Calculated properties

## cyclo-CCHCH(O)CHCHCH adsorbed on Rh(211)
rev-vdW-DF2 results
remark: this method missed its lab check
formation energy (against H2O(g), CH4(g) and H2(g)): 5.93 eV

## interstitial H in amorphous InGaZnO4 of low density (5.24 g/cm³), mean over sites, Fermi level at the conduction band minimum, against ½H2
DD-PBE0 results
remark: a learned potential made the glass; not checked against measurements
formation energy (charge +1): -0.13 eV
formation energy (charge -1, counting only the hydride at -1): 0.34 eV

## cyclo[C(C(C)(CH₃))CHCHC(CH₂)CHCH]/Ru(0001) adsorption system
RPBE//rev-vdW-DF2 results
remark: the same calculation in rev-vdW-DF2 missed its lab check
formation energy (against CH4(g) and H2(g)): 10.99 eV

## adsorbed SiOH on Mo(110)
rev-vdW-DF2 results
remark: this method missed its lab check
formation energy (against H2O(g), SiH4(g) and H2(g)): -2.28 eV

## CN(ads) on C-precovered Ir(111) with an C areal density of 3.9 × 10^14 cm⁻², cell cross-section 1.03 nm^2
r2SCAN+rVV10//rev-vdW-DF2 results
remark: the same calculation in rev-vdW-DF2 missed its lab check on clean surfaces; the search may have missed a lower arrangement of the layer
formation energy (against CH4(g), NH3(g) and H2(g)): 2.95 eV
change in adsorption energy from the clean surface (positive if weaker): 0.42 eV

## an N vacancy near the interface of Si4O5N2 on Si(001), 3.7 Å into the amorphous Si4O5N2 from interface 2, at a site bonded to 3 Si, Fermi level at the VBM of Si, against N2 molecules
DFT (r2SCAN) results
remark: one site in one model; the defect moves or rebonds away from this site; not checked against measurements
formation energy (charge +1): 3.56 eV

## HCO adsorbed on Co/Si-terminated CoSi(100) precovered with 13.7 Si per nm², 1.17 nm² cell
rev-vdW-DF2 results
remark: this method missed its lab check on clean surfaces; the surface itself rearranges
formation energy (against CH4(g), H2O(g) and H2(g)): 0.61 eV

## MoF adsorbed on Si-terminated tetragonal MoSi2(112)
r2SCAN+rVV10//rev-vdW-DF2 results
remark: the same calculation in rev-vdW-DF2 missed its lab check; some starts fell apart, so it may be short-lived
formation energy (against Mo(s), HF(g) and H2(g)): -1.26 eV

## Mo(OH)Cl₂/β-Mo₂N(001) (mixed Mo/N termination)
rev-vdW-DF2 results
remark: this method missed its lab check; some starts fell apart, so it may be short-lived
formation energy (against Mo(s), HCl(g), H2O(g) and H2(g)): -3.86 eV

## Ta(N(CH3)2)3N adsorbed on N-terminated ε-TaN(10-11)
rev-vdW-DF2 results
remark: this method missed its lab check
formation energy (against Ta(s), CH4(g), NH3(g) and H2(g)): 0.27 eV

## F dopant at the O site of amorphous In-Ga-O with cation ratio In:Ga = 1:2, O site with bond lengths of 1.89, 2.10 Å (O–Ga) and 2.21, 2.24 Å (O–In) before defect formation, εF at the CBM, μ = ½E(F₂) and ½E(O₂)
hybrid DFT (HSE06) results
remark: a learned potential made the glass; not checked against measurements; one site in one model
formation energy (charge +1): -0.98 eV

## SiHI adsorbed on Si/Ti-terminated C54-TiSi2(131) (axes a < b < c)
RPBE//rev-vdW-DF2 results
remark: the same calculation in rev-vdW-DF2 missed its lab check
formation energy (against SiH4(g), HI(g) and H2(g)): -1.81 eV